Relaxed structures from a DFT study of interstitial Pt in Ge4Se3S (P-1)

They can include metastable forms and reference structures, such as a clean host or a free molecule. Learned potentials proposed many of the starting structures, and made any amorphous part.

A periodic cell (Ge32PtS8Se24, charge +4), relaxed in r2SCAN+rVV10:
65
Lattice="-11.7588 0.0165 -0.0215 3.5389 -2.9523 -10.8487 -3.7098 -11.5476 0.0072" pbc="T T T"
Ge -11.782 -13.418 -9.632
Ge -1.153 -7.73 -9.619
Ge -5.846 -13.324 -9.485
Ge -9.384 -10.545 -9.539
Ge -3.615 -10.498 -9.489
Ge -6.965 -7.627 -9.543
Ge 1.471 -4.87 -9.465
Se -0.16 -10.903 -9.392
Ge -4.495 -4.788 -9.422
Se -2.468 -13.866 -9.253
Se -8.328 -13.794 -9.339
Se -9.477 -8.036 -9.279
Se -3.661 -7.994 -9.218
Se -1.077 -5.203 -9.19
Se -7.017 -5.067 -9.203
Se -6.105 -10.819 -9.073
S -9.067 -11.013 -7.075
S -3.008 -10.934 -7.09
Ge -0.78 -10.417 -7.085
Se -0.707 -8.007 -7.071
S -9.933 -5.23 -7.09
Se -7.51 -2.15 -7.095
Se -6.615 -7.881 -7.007
S -4.085 -5.073 -7.047
Se -1.686 -2.171 -7.003
Ge -4.961 -1.904 -6.879
Ge -9.887 -7.643 -6.785
Ge 0.849 -1.846 -6.776
Ge -4.07 -7.504 -6.679
Ge -7.585 -4.877 -6.685
Ge -1.741 -4.679 -6.617
Ge -6.627 -10.402 -6.517
Pt -11.057 -11.563 -5.629
Ge -4.385 -9.753 -4.208
Ge -7.992 -6.89 -4.191
Ge -5.403 -3.983 -4.157
Ge -2.99 -1.207 -4.201
Ge -2.12 -6.846 -4.148
Ge 0.393 -3.868 -4.135
Se -4.158 -12.295 -3.887
Ge -10.135 -10.052 -3.904
S -7.955 -9.367 -3.869
S -2.056 -9.262 -3.873
Se -5.461 -6.547 -3.895
Se -11.333 -6.417 -3.917
S -2.996 -3.62 -3.872
S -8.887 -3.45 -3.865
Ge -8.601 -1.189 -3.868
Se -6.121 -0.957 -3.536
Se -4.93 -9.376 -1.727
Se -10.87 -9.289 -1.739
Se -2.546 -6.461 -1.656
Se -8.432 -6.402 -1.704
Se -11.81 -3.571 -1.664
Se -9.39 -0.584 -1.683
Ge -13.402 -9.575 -1.563
Se -5.859 -3.716 -1.585
Se -3.349 -0.758 -1.605
Ge -10.933 -6.722 -1.46
Ge -2.595 -3.925 -1.472
Ge -7.384 -9.802 -1.377
Ge -5.067 -6.83 -1.394
Ge -8.41 -3.889 -1.383
Ge -0.184 -1.054 -1.402
Ge -5.657 -1.344 -0.615

A periodic cell (Ge32PtS8Se24, charge +2), relaxed in r2SCAN+rVV10:
65
Lattice="-11.7588 0.0165 -0.0215 3.5389 -2.9523 -10.8487 -3.7098 -11.5476 0.0072" pbc="T T T"
Ge -3.6 -10.521 -9.609
Ge -6.907 -7.71 -9.558
Ge -1.111 -7.669 -9.597
Ge -11.728 -13.511 -9.513
Ge -5.808 -13.459 -9.513
Ge -9.32 -10.606 -9.441
Ge -4.429 -4.825 -9.44
Ge 1.395 -4.847 -9.449
Se -6.075 -10.932 -9.278
Se -9.429 -8.077 -9.284
Se -3.624 -7.969 -9.303
Se -6.965 -5.177 -9.272
Se -8.289 -13.828 -9.241
Se -0.144 -10.975 -9.227
Se -1.118 -5.169 -9.194
Se -2.439 -13.852 -9.129
S -8.923 -10.947 -7.088
S -3.288 -10.466 -7.143
S -9.857 -5.251 -7.117
S -4.087 -5.109 -7.072
Se -7.507 -2.319 -7.062
Ge -0.943 -10.429 -7.014
Se -6.524 -8.029 -7.037
Se -0.603 -8.037 -7.017
Se -1.628 -2.258 -6.976
Ge -8.749 -13.369 -6.781
Ge -6.514 -10.56 -6.763
Ge -9.778 -7.655 -6.794
Ge -7.453 -4.851 -6.784
Ge -4.001 -7.578 -6.735
Ge -1.728 -4.79 -6.687
Ge 0.925 -2.344 -6.59
Pt -2.223 -11.771 -5.443
Ge -2.99 -1.282 -4.428
Ge -10.291 -9.683 -4.17
Ge -7.897 -6.951 -4.206
Ge -5.385 -4.004 -4.205
Ge -2.062 -6.85 -4.117
Ge -11.315 -3.9 -4.108
Ge -4.442 -9.619 -4.048
Se -10.155 -12.271 -3.864
Se -5.377 -6.538 -3.867
Se -11.276 -6.421 -3.889
S -2.978 -3.657 -3.868
Ge -8.822 -1.212 -3.867
Se -4.189 -12.197 -3.82
S -7.908 -9.356 -3.848
S -8.896 -3.52 -3.788
S -2.042 -9.272 -3.75
Se -3.448 -0.713 -1.83
Se -10.79 -9.306 -1.687
Se -8.343 -6.45 -1.693
Se -5.876 -3.614 -1.683
Se -4.938 -9.355 -1.585
Se -2.492 -6.432 -1.608
Se -11.819 -3.552 -1.638
Se -9.38 -0.629 -1.557
Ge -7.447 -9.761 -1.477
Ge -2.61 -3.883 -1.455
Ge -13.288 -9.59 -1.418
Ge -10.853 -6.776 -1.378
Ge -8.392 -3.939 -1.367
Ge -5.002 -6.804 -1.35
Ge -5.901 -1.104 -1.344
Ge -0.11 -1.078 -1.246

A periodic cell (Ge32PtS8Se24), relaxed in r2SCAN+rVV10 with forces of up to 0.14 eV/Å left:
65
Lattice="-11.7588 0.0165 -0.0215 3.5389 -2.9523 -10.8487 -3.7098 -11.5476 0.0072" pbc="T T T"
Ge -11.74 -13.448 -9.512
Ge -5.858 -13.428 -9.533
Ge -6.906 -7.743 -9.497
Ge -1.056 -7.664 -9.521
Ge -9.35 -10.627 -9.424
Ge -3.473 -10.52 -9.397
Ge -4.455 -4.81 -9.406
Ge 1.369 -4.788 -9.427
Se -8.349 -13.797 -9.262
Se -6.032 -10.904 -9.331
Se -9.423 -8.077 -9.251
Se -3.581 -7.941 -9.338
Se -6.986 -5.2 -9.251
Se -1.139 -5.138 -9.197
Se -2.47 -13.792 -9.141
Se -0.156 -10.966 -9.129
S -8.857 -10.958 -7.102
S -9.899 -5.202 -7.102
S -4.092 -5.093 -7.068
S -3.584 -10.41 -7.038
Se -6.439 -8.06 -6.997
Se -0.613 -8.059 -7.014
Se -7.549 -2.29 -7.036
Se -1.674 -2.196 -7.01
Ge -8.75 -13.34 -6.786
Ge -6.281 -10.618 -6.79
Ge -3.896 -7.683 -6.793
Ge -9.87 -7.606 -6.779
Ge -7.502 -4.825 -6.783
Ge -1.744 -4.735 -6.709
Ge -11.954 -10.589 -6.627
Ge 0.907 -2.207 -6.609
Pt -2.227 -11.586 -5.596
Ge -3.091 -1.205 -4.277
Ge -10.224 -9.714 -4.218
Ge -7.867 -6.968 -4.24
Ge -2.067 -6.903 -4.169
Ge -5.398 -4.012 -4.224
Ge 0.365 -3.905 -4.097
Ge -4.489 -9.662 -4.001
Ge -8.937 -1.166 -3.97
Se -10.227 -12.271 -3.869
Se -11.303 -6.433 -3.887
Se -4.325 -12.221 -3.78
S -7.838 -9.364 -3.812
S -2.059 -9.341 -3.79
Se -5.366 -6.537 -3.826
S -3.021 -3.611 -3.838
S -8.976 -3.496 -3.827
Se -10.799 -9.316 -1.716
Se -8.351 -6.437 -1.726
Se -5.952 -3.591 -1.718
Se -3.559 -0.697 -1.718
Se -2.477 -6.447 -1.622
Se -11.877 -3.552 -1.615
Se -9.445 -0.629 -1.61
Se -4.948 -9.329 -1.53
Ge -7.476 -9.719 -1.426
Ge -13.297 -9.612 -1.436
Ge -10.853 -6.792 -1.388
Ge -8.455 -3.935 -1.414
Ge -2.645 -3.917 -1.429
Ge -4.983 -6.78 -1.292
Ge -6.022 -1.089 -1.33
Ge -0.199 -1.058 -1.257

A periodic cell (Ge32PtS8Se24, charge +1, atomic moments summing to 0.7 μB), relaxed in r2SCAN+rVV10 with forces of up to 0.15 eV/Å left:
65
Lattice="-11.7588 0.0165 -0.0215 3.5389 -2.9523 -10.8487 -3.7098 -11.5476 0.0072" pbc="T T T"
Ge -11.762 -13.444 -9.534
Ge -5.844 -13.433 -9.514
Ge -6.888 -7.746 -9.509
Ge -1.056 -7.69 -9.521
Ge -9.374 -10.614 -9.442
Ge -3.496 -10.54 -9.365
Ge -4.439 -4.809 -9.403
Ge 1.375 -4.809 -9.43
Se -8.332 -13.8 -9.261
Se -6.058 -10.912 -9.315
Se -9.418 -8.062 -9.269
Se -3.58 -7.961 -9.321
Se -6.968 -5.206 -9.265
Se -1.126 -5.165 -9.187
Se -2.48 -13.808 -9.125
Se -0.186 -10.957 -9.121
S -8.94 -10.95 -7.109
S -9.879 -5.209 -7.104
S -4.084 -5.096 -7.065
Se -7.549 -2.297 -7.063
S -3.604 -10.427 -6.998
Se -6.448 -8.052 -7.002
Se -0.594 -8.077 -6.998
Se -1.655 -2.219 -6.987
Ge -8.769 -13.333 -6.792
Ge -6.322 -10.603 -6.778
Ge -3.906 -7.678 -6.779
Ge -9.836 -7.609 -6.793
Ge -7.48 -4.827 -6.796
Ge -12.011 -10.562 -6.657
Ge -1.738 -4.759 -6.694
Ge 0.906 -2.205 -6.604
Pt -2.232 -11.599 -5.54
Ge -3.059 -1.226 -4.316
Ge -10.254 -9.722 -4.214
Ge -7.88 -6.955 -4.241
Ge -2.066 -6.886 -4.17
Ge -5.389 -4.01 -4.229
Ge 0.4 -3.889 -4.106
Ge -4.506 -9.638 -3.988
Se -10.213 -12.274 -3.864
Se -11.296 -6.408 -3.901
Ge -8.916 -1.158 -3.934
Se -4.287 -12.196 -3.784
S -7.879 -9.362 -3.834
S -2.08 -9.333 -3.788
Se -5.368 -6.542 -3.839
S -3.003 -3.629 -3.84
S -8.95 -3.48 -3.818
Se -3.528 -0.695 -1.75
Se -10.816 -9.299 -1.734
Se -8.352 -6.439 -1.725
Se -5.927 -3.589 -1.716
Se -2.492 -6.45 -1.63
Se -11.858 -3.55 -1.638
Se -9.428 -0.624 -1.591
Se -4.976 -9.322 -1.525
Ge -7.5 -9.725 -1.444
Ge -13.307 -9.598 -1.431
Ge -10.857 -6.769 -1.397
Ge -8.432 -3.934 -1.407
Ge -2.632 -3.915 -1.434
Ge -5.004 -6.77 -1.311
Ge -5.985 -1.091 -1.331
Ge -0.173 -1.071 -1.242

A periodic cell (Ge32PtS8Se24, charge +3, atomic moments summing to 0.7 μB), relaxed in r2SCAN+rVV10:
65
Lattice="-11.7588 0.0165 -0.0215 3.5389 -2.9523 -10.8487 -3.7098 -11.5476 0.0072" pbc="T T T"
Ge -11.768 -13.463 -9.642
Ge -6.962 -7.669 -9.561
Ge -1.148 -7.722 -9.62
Ge -5.845 -13.354 -9.5
Ge -9.383 -10.564 -9.527
Ge -3.604 -10.513 -9.51
Ge 1.456 -4.872 -9.455
Se -0.16 -10.932 -9.408
Ge -4.488 -4.811 -9.425
Se -8.323 -13.816 -9.308
Se -9.477 -8.054 -9.267
Se -2.459 -13.876 -9.236
Se -3.652 -8.009 -9.215
Se -1.093 -5.195 -9.204
Se -7.01 -5.119 -9.239
Se -6.093 -10.854 -9.103
S -9.065 -11.024 -7.08
S -3.019 -10.937 -7.11
Ge -0.786 -10.431 -7.106
Se -0.701 -8.014 -7.077
S -9.932 -5.237 -7.087
Se -7.512 -2.24 -7.126
Se -6.601 -7.931 -7.022
S -4.081 -5.091 -7.049
Se -1.678 -2.183 -7.01
Ge -9.88 -7.646 -6.77
Ge -4.996 -1.909 -6.847
Ge 0.852 -1.842 -6.758
Ge -4.065 -7.524 -6.671
Ge -7.56 -4.861 -6.729
Ge -6.611 -10.444 -6.556
Ge -1.732 -4.69 -6.633
Pt -11.092 -11.535 -5.63
Ge -4.369 -9.735 -4.182
Ge -7.954 -6.916 -4.193
Ge -3.048 -1.175 -4.172
Ge -2.091 -6.865 -4.139
Ge -5.431 -3.929 -4.144
Ge 0.412 -3.896 -4.134
Ge -10.212 -9.833 -3.994
Se -4.195 -12.275 -3.875
S -7.905 -9.36 -3.857
Se -5.439 -6.505 -3.901
Se -11.312 -6.443 -3.88
S -3.025 -3.588 -3.86
S -8.89 -3.459 -3.85
Ge -8.651 -1.162 -3.896
S -2.028 -9.269 -3.829
Se -9.885 -12.395 -3.536
Se -4.927 -9.357 -1.714
Se -10.824 -9.299 -1.652
Se -8.403 -6.412 -1.696
Se -2.536 -6.442 -1.658
Se -11.824 -3.559 -1.672
Se -9.398 -0.597 -1.665
Se -5.879 -3.69 -1.588
Se -3.369 -0.728 -1.597
Ge -13.35 -9.591 -1.506
Ge -2.604 -3.909 -1.473
Ge -7.402 -9.754 -1.429
Ge -10.903 -6.752 -1.398
Ge -5.055 -6.814 -1.402
Ge -8.427 -3.894 -1.398
Ge -0.183 -1.045 -1.395
Ge -5.686 -1.312 -0.656

A periodic cell (Ge32PtS8Se24, charge +3, atomic moments summing to 0.7 μB), relaxed in r2SCAN+rVV10:
65
Lattice="-11.7588 0.0165 -0.0215 3.5389 -2.9523 -10.8487 -3.7098 -11.5476 0.0072" pbc="T T T"
Pt -4.685 -14.432 -10.639
Ge -11.795 -13.312 -9.635
Ge -1.123 -7.645 -9.628
Ge -9.386 -10.49 -9.476
Ge -6.961 -7.626 -9.537
Ge -3.412 -10.608 -9.367
Ge -4.445 -4.822 -9.401
Ge 1.503 -4.847 -9.306
Se -8.416 -13.805 -9.179
Ge -6.095 -13.246 -9.153
Se -6.002 -10.854 -9.165
Se -0.156 -10.824 -9.226
Se -3.597 -8.07 -9.213
Se -9.471 -7.967 -9.241
Se -6.96 -5.095 -9.224
Se -2.513 -13.847 -9.111
Se -1.063 -5.02 -9.122
S -8.962 -10.829 -7.06
Se -0.672 -7.887 -7.096
Se -7.653 -2.165 -7.106
S -3.013 -10.877 -6.99
Se -6.572 -7.961 -7.005
S -4.062 -5.172 -7.028
S -9.86 -5.13 -6.994
Se -1.697 -2.222 -6.849
Ge -8.936 -13.202 -6.654
Ge -6.593 -10.456 -6.662
Ge -0.618 -10.431 -6.714
Ge -9.89 -7.559 -6.729
Ge -4.026 -7.601 -6.692
Ge -7.484 -4.708 -6.72
Ge -1.724 -4.822 -6.57
Ge -2.84 -13.256 -6.547
Ge -2.92 -1.35 -4.603
Ge -4.395 -9.751 -4.141
Ge -10.357 -9.659 -4.104
Ge -7.961 -6.877 -4.059
Ge -2.08 -6.905 -4.095
Ge -5.421 -3.966 -4.148
Ge -11.314 -3.916 -4.098
Ge -9.014 -1.14 -4.082
Se -10.169 -12.217 -3.885
S -3.005 -3.695 -3.873
Se -4.211 -12.278 -3.843
S -2.047 -9.328 -3.78
Se -11.314 -6.456 -3.839
Se -5.437 -6.489 -3.792
S -8.925 -3.549 -3.769
S -7.96 -9.328 -3.699
Se -3.342 -0.896 -1.858
Ge -7.324 -9.989 -1.563
Se -10.863 -9.288 -1.636
Se -4.977 -9.348 -1.557
Se -2.523 -6.493 -1.605
Se -8.397 -6.435 -1.601
Se -11.828 -3.566 -1.614
Se -5.955 -3.556 -1.597
Se -9.36 -0.649 -1.606
Ge -5.962 -1.09 -1.494
Ge -13.337 -9.657 -1.428
Ge -8.514 -3.892 -1.389
Ge -2.597 -3.93 -1.445
Ge -10.925 -6.77 -1.342
Ge -5.036 -6.778 -1.292
Ge -0.123 -1.068 -1.295

A periodic cell (Ge32PtS8Se24, charge +3, atomic moments summing to 0.7 μB), relaxed in r2SCAN+rVV10:
65
Lattice="-11.7588 0.0165 -0.0215 3.5389 -2.9523 -10.8487 -3.7098 -11.5476 0.0072" pbc="T T T"
Ge -5.854 -13.479 -9.566
Ge -0.761 -7.68 -9.553
Ge -11.734 -13.47 -9.534
Ge -9.356 -10.554 -9.467
Ge -6.989 -7.643 -9.543
Ge 1.349 -4.761 -9.469
Ge -4.539 -4.75 -9.394
Se -2.501 -13.774 -9.256
Se -8.371 -13.739 -9.257
Se -5.934 -10.928 -9.3
Se -9.665 -8.003 -9.323
Se -1.17 -5.209 -9.289
Se -7.065 -5.133 -9.291
Se -0.054 -10.979 -9.218
Ge -3.626 -10.187 -9.238
Se -4.101 -7.781 -9.094
S -8.88 -10.888 -7.089
S -2.979 -10.883 -7.133
Se -0.812 -8.024 -7.066
S -10.007 -5.122 -7.109
Se -1.739 -2.232 -7.077
Se -6.712 -7.949 -6.998
S -4.137 -4.998 -6.988
Se -7.626 -2.235 -7.045
Ge -8.816 -13.32 -6.768
Ge -2.944 -13.349 -6.795
Ge -12.336 -10.531 -6.772
Ge -9.999 -7.542 -6.809
Ge -7.61 -4.782 -6.794
Ge -6.534 -10.481 -6.715
Ge -1.707 -4.758 -6.745
Ge -4.183 -7.367 -6.415
Ge -10.276 -9.835 -4.162
Ge -4.369 -9.758 -4.174
Ge -8.036 -6.964 -4.239
Ge -2.017 -7.014 -4.198
Ge 0.315 -3.993 -4.172
Ge -5.497 -3.914 -4.229
Ge -9.035 -1.141 -4.176
Ge -6.901 -12.633 -4.141
Se -5.477 -6.489 -3.958
Se -4.358 -12.262 -3.858
S -7.886 -9.367 -3.85
S -9.059 -3.571 -3.891
Se -10.214 -12.376 -3.756
S -1.987 -9.392 -3.823
Se -11.327 -6.523 -3.839
S -3.148 -3.526 -3.833
Se -10.766 -9.417 -1.66
Se -4.92 -9.369 -1.657
Se -8.421 -6.425 -1.705
Se -2.504 -6.441 -1.683
Se -6.123 -3.67 -1.675
Se -11.972 -3.578 -1.69
Se -9.477 -0.718 -1.67
Ge -4.851 -6.966 -1.63
Ge -8.697 -3.876 -1.554
Se -3.588 -0.639 -1.626
Ge -7.5 -9.642 -1.474
Ge -2.721 -3.874 -1.488
Ge -13.292 -9.742 -1.447
Ge -10.908 -6.909 -1.316
Ge -0.225 -1.068 -1.348
Ge -6.063 -1.048 -1.212
Pt -6.153 -5.72 -0.062

A periodic cell (Ge32PtS8Se24, charge +2), relaxed in r2SCAN+rVV10 with forces of up to 0.13 eV/Å left:
65
Lattice="-11.7588 0.0165 -0.0215 3.5389 -2.9523 -10.8487 -3.7098 -11.5476 0.0072" pbc="T T T"
Ge -7.002 -7.691 -9.75
Ge -5.934 -13.555 -9.572
Ge -11.846 -13.48 -9.604
Ge -1.03 -7.691 -9.603
Ge -3.41 -10.668 -9.473
Ge -9.279 -10.617 -9.451
Ge 1.264 -4.711 -9.503
Se -3.528 -8.108 -9.386
Se -2.601 -13.732 -9.302
Se -5.943 -11.021 -9.288
Se -1.234 -5.159 -9.306
Ge -4.609 -4.959 -9.337
Se -8.441 -13.95 -9.224
Se -0.041 -10.972 -9.216
Se -9.428 -8.07 -9.225
Se -7.063 -5.36 -8.719
Se -6.285 -8.284 -7.287
S -8.826 -11.06 -7.084
S -3.016 -10.895 -7.088
Se -0.663 -7.991 -7.09
S -10.405 -4.9 -7.053
Se -1.79 -2.289 -7.057
S -4.015 -5.303 -7.048
Se -7.719 -2.115 -6.998
Ge -3.772 -7.728 -6.868
Ge -3.006 -13.306 -6.778
Ge -6.447 -10.803 -6.768
Ge -1.651 -4.847 -6.768
Ge -0.627 -10.477 -6.714
Ge -9.785 -7.318 -6.741
Ge -5.1 -1.921 -6.744
Pt -7.374 -6.277 -6.344
Ge -8.426 -4.202 -6.041
Ge -12.739 -12.459 -4.181
Ge -4.294 -9.789 -4.151
Ge -10.179 -9.69 -4.208
Ge -1.953 -7.007 -4.189
Ge -5.342 -4.088 -4.16
Ge -3.093 -1.258 -4.176
Ge -7.423 -7.096 -4.088
Ge 0.2 -3.966 -4.131
Se -4.293 -12.346 -3.864
Se -10.194 -12.221 -3.881
S -7.712 -9.38 -3.851
Se -11.206 -6.479 -3.941
S -9.104 -3.435 -3.943
S -1.898 -9.423 -3.815
S -3.009 -3.66 -3.777
Se -5.082 -6.598 -3.664
Se -8.276 -6.464 -1.868
Se -10.696 -9.35 -1.713
Se -5.932 -3.567 -1.704
Se -9.424 -0.722 -1.657
Se -3.556 -0.714 -1.689
Se -4.747 -9.486 -1.613
Se -2.281 -6.549 -1.62
Se -11.802 -3.597 -1.633
Ge -13.213 -9.712 -1.452
Ge -10.808 -6.825 -1.464
Ge -8.37 -3.961 -1.465
Ge -7.291 -9.744 -1.402
Ge -2.548 -4.026 -1.361
Ge -0.182 -1.067 -1.369
Ge -6.069 -1.032 -1.379
Ge -4.738 -6.975 -1.107

A periodic cell (Ge32PtS8Se24, charge +2), relaxed in r2SCAN+rVV10:
65
Lattice="-11.7588 0.0165 -0.0215 3.5389 -2.9523 -10.8487 -3.7098 -11.5476 0.0072" pbc="T T T"
Pt 0.061 -8.75 -10.815
Ge -11.789 -13.405 -9.698
Ge -5.867 -13.417 -9.546
Ge -6.908 -7.596 -9.537
Ge -4.551 -4.747 -9.456
Ge -3.364 -10.604 -9.407
Ge 1.411 -4.853 -9.408
Ge -9.151 -10.584 -9.347
Se -2.502 -13.858 -9.234
Se -8.369 -13.768 -9.23
Se -5.872 -10.888 -9.217
Se 0.036 -10.809 -9.189
Se -3.579 -8.048 -9.184
Ge -1.227 -7.524 -9.235
Se -7.064 -5.081 -9.224
Se -1.167 -5.118 -9.197
Se -9.369 -8.046 -9.143
Se -7.63 -2.108 -7.153
S -2.932 -10.967 -7.052
S -8.778 -10.916 -7.007
Se -6.495 -7.962 -7.014
S -9.951 -5.112 -7.049
S -4.106 -5.106 -7.048
Se -1.74 -2.222 -7.026
Se -0.59 -8.007 -6.901
Ge -8.81 -13.34 -6.723
Ge -12.343 -10.568 -6.66
Ge -6.391 -10.515 -6.703
Ge -1.735 -4.724 -6.681
Ge -7.57 -4.647 -6.735
Ge 0.805 -1.847 -6.722
Ge -9.781 -7.509 -6.634
Ge -4.047 -7.489 -6.643
Ge -1.902 -7.118 -4.483
Ge 0.418 -3.997 -4.16
Ge -10.245 -9.688 -4.096
Ge -4.384 -9.735 -4.111
Ge -7.861 -6.929 -4.102
Ge -5.523 -3.973 -4.122
Ge -3.145 -1.156 -4.087
Ge -9.04 -1.134 -4.132
S -1.961 -9.485 -3.881
Se -11.163 -6.507 -3.897
Se -4.349 -12.275 -3.811
Se -10.229 -12.233 -3.846
S -7.85 -9.351 -3.767
Se -5.318 -6.477 -3.777
S -8.99 -3.56 -3.83
S -3.113 -3.619 -3.749
Se -2.051 -6.704 -1.805
Se -6.05 -3.529 -1.657
Se -10.792 -9.333 -1.618
Se -4.903 -9.317 -1.599
Se -8.3 -6.444 -1.639
Ge -2.464 -4.296 -1.632
Se -11.902 -3.553 -1.593
Se -9.487 -0.714 -1.645
Se -3.596 -0.73 -1.629
Ge -13.314 -9.698 -1.489
Ge -8.529 -3.911 -1.453
Ge -7.414 -9.737 -1.392
Ge -6.119 -1.021 -1.364
Ge -10.894 -6.806 -1.344
Ge -0.239 -1.008 -1.32
Ge -5.372 -6.808 -1.226

A periodic cell (Ge32PtS8Se24, charge +3, atomic moments summing to 0.7 μB), relaxed in r2SCAN+rVV10:
65
Lattice="-11.7588 0.0165 -0.0215 3.5389 -2.9523 -10.8487 -3.7098 -11.5476 0.0072" pbc="T T T"
Ge -5.951 -13.386 -9.541
Ge -9.31 -10.556 -9.452
Ge -6.909 -7.675 -9.506
Ge -1.037 -7.672 -9.536
Ge -3.474 -10.523 -9.391
Ge -4.496 -4.786 -9.423
Ge -11.877 -13.346 -9.346
Se -1.093 -5.104 -9.269
Ge 1.259 -4.475 -9.264
Se -8.473 -13.793 -9.245
Se -6.003 -10.87 -9.241
Se -0.112 -10.9 -9.227
Se -9.434 -8.012 -9.245
Se -3.55 -7.962 -9.228
Se -6.969 -5.156 -9.213
Se -2.731 -13.568 -8.966
S -8.902 -10.896 -7.074
S -9.869 -5.121 -7.145
S -3.067 -10.758 -6.965
Se -6.51 -7.985 -7.01
Se -0.633 -7.967 -7.037
S -4.022 -5.123 -7.05
Se -7.661 -2.231 -6.963
Se -1.864 -2.175 -6.992
Ge -8.812 -13.308 -6.767
Ge -6.51 -10.526 -6.755
Ge -9.868 -7.572 -6.786
Ge -0.654 -10.488 -6.678
Ge -3.983 -7.548 -6.739
Ge -7.474 -4.79 -6.746
Ge -1.674 -4.699 -6.687
Ge -3.158 -13.101 -6.231
Ge -3.23 -1.179 -4.258
Ge -4.353 -9.616 -4.244
Ge -11.232 -3.977 -4.189
Ge -8.888 -1.233 -4.199
Ge -10.335 -9.728 -4.128
Ge -7.932 -6.882 -4.126
Ge -2.043 -6.844 -4.138
Ge -5.442 -4.014 -4.117
Se -4.373 -12.22 -3.977
S -7.959 -9.309 -3.851
S -2.012 -9.271 -3.799
Se -11.256 -6.472 -3.845
S -8.862 -3.607 -3.791
S -3.049 -3.562 -3.833
Se -10.169 -12.271 -3.744
Se -5.393 -6.56 -3.734
Se -5.005 -9.423 -1.697
Se -11.818 -3.577 -1.685
Ge 0.031 -1.201 -1.677
Se -9.407 -0.626 -1.675
Se -3.553 -0.601 -1.705
Se -10.866 -9.339 -1.626
Se -8.351 -6.468 -1.613
Se -2.467 -6.373 -1.616
Se -5.909 -3.628 -1.605
Ge -7.57 -9.598 -1.513
Ge -2.647 -3.835 -1.458
Ge -13.381 -9.609 -1.449
Ge -8.438 -3.945 -1.376
Ge -10.861 -6.808 -1.314
Ge -4.941 -6.791 -1.203
Ge -6.034 -1.125 -1.21
Pt -5.088 -11.568 -0.181

A periodic cell (Ge32PtS8Se24, charge +2), relaxed in r2SCAN+rVV10 with forces of up to 0.14 eV/Å left:
65
Lattice="-11.7588 0.0165 -0.0215 3.5389 -2.9523 -10.8487 -3.7098 -11.5476 0.0072" pbc="T T T"
Ge -11.808 -13.329 -9.811
Ge -5.791 -13.361 -9.58
Ge -6.916 -7.813 -9.641
Ge -1.014 -7.627 -9.556
Ge -9.403 -10.618 -9.494
Ge -3.572 -10.51 -9.498
Ge -4.322 -4.806 -9.503
Se -6.893 -5.246 -9.419
Se -8.266 -13.831 -9.294
Se -6.08 -10.861 -9.29
Se -9.432 -8.092 -9.298
Se -3.555 -7.963 -9.309
Ge 1.472 -4.743 -9.318
Se -0.181 -10.905 -9.215
Se -1.047 -5.066 -9.226
Se -2.303 -13.803 -8.734
Se -7.356 -2.449 -7.354
S -8.925 -10.94 -7.113
Se -6.518 -7.958 -7.109
Se -0.638 -7.989 -7.064
S -9.794 -5.27 -7.066
S -3.976 -5.117 -7.118
S -3.345 -10.508 -7.02
Se -1.858 -2.18 -7.001
Ge -7.411 -4.971 -6.875
Ge -6.559 -10.495 -6.781
Ge -9.877 -7.705 -6.797
Ge -3.977 -7.551 -6.781
Ge -8.669 -13.324 -6.748
Ge -0.873 -10.666 -6.716
Ge -1.59 -4.805 -6.736
Pt -9.52 -1.735 -6.41
Ge -3.668 -12.591 -6.039
Ge -10.286 -9.758 -4.243
Ge -7.89 -6.99 -4.156
Ge -2.038 -6.921 -4.173
Ge -11.199 -4.039 -4.183
Ge -5.383 -4.029 -4.171
Ge -3.214 -1.196 -4.16
Ge -4.479 -9.585 -4.09
Ge -8.747 -1.585 -4.138
Se -10.136 -12.373 -3.948
S -7.893 -9.421 -3.881
S -2.058 -9.345 -3.865
Se -11.25 -6.551 -3.889
Se -4.434 -12.177 -3.801
Se -5.369 -6.566 -3.838
S -3.009 -3.613 -3.827
S -8.788 -3.85 -3.714
Se -9.402 -0.756 -1.887
Se -10.797 -9.426 -1.742
Se -2.468 -6.506 -1.659
Se -11.796 -3.709 -1.695
Se -5.869 -3.664 -1.659
Se -3.525 -0.726 -1.674
Ge -13.31 -9.749 -1.564
Se -4.959 -9.407 -1.586
Se -8.303 -6.603 -1.629
Ge -7.496 -9.738 -1.499
Ge -10.839 -6.904 -1.369
Ge -2.585 -3.963 -1.446
Ge -6.027 -1.153 -1.384
Ge -4.966 -6.85 -1.313
Ge -8.358 -4.087 -1.293
Ge -11.684 -1.355 -0.864
